| compound | space group | case | functional | thermopower at 900 K for a doping level of 1e+18 cm⁻³ [μV/K] | thermopower at 900 K for a doping level of 1e+19 cm⁻³ [μV/K] | thermopower at 900 K for a doping level of 1e+20 cm⁻³ [μV/K] | thermopower at 900 K for a doping level of 1e+21 cm⁻³ [μV/K] |
|---|---|---|---|---|---|---|---|
| Ti2Ni2InSb | I-42d | holes | HSE06 with spin–orbit coupling | -144 | 14 | 362 | 198 |